| Crystal | Space group | Case | Theory | Remark | Mean initial-state Al 2p binding energy shift of 3 atoms at 3.2 Å from the defect centre, relative to the pristine crystal [eV] | Al 2p binding energy shift relative to defect-free bulk in the initial-state approximation (single atom 3.9 Å from the defect centre) [eV] |
|---|---|---|---|---|---|---|
| alpha-Al2O3 | R-3c | Ge on Al's site next to Zr on Al's site, charge -2 | r2SCAN | such values missed their lab check, which had only other elements | -0.83 | -0.77 |